{"formula": "AlNb2Rh5", "sg": "Pbam", "xc": "r2SCAN", "C11 [GPa]": 415, "C12 [GPa]": 137, "C13 [GPa]": 185, "C22 [GPa]": 408, "C23 [GPa]": 199, "C33 [GPa]": 357}
{"formula": "ordered SnAs0.2P0.8", "sg": "Immm", "xc": "r2SCAN", "C11 [GPa]": 139, "C12 [GPa]": 35.3, "C13 [GPa]": 62.4, "C22 [GPa]": 172, "C23 [GPa]": 36.1, "C33 [GPa]": 137}
{"formula": "CrRh4Al3", "sg": "Pmmm", "xc": "r2SCAN", "C11 [GPa]": 316, "C12 [GPa]": 153, "C13 [GPa]": 151, "C22 [GPa]": 356, "C23 [GPa]": 113, "C33 [GPa]": 361}
{"formula": "LaPSY", "sg": "R3m", "xc": "r2SCAN", "C11 [GPa]": 152, "C12 [GPa]": 44.0, "C13 [GPa]": 61.2, "C33 [GPa]": 133, "C44 [GPa]": 69.8, "C14 [GPa]": 22.0}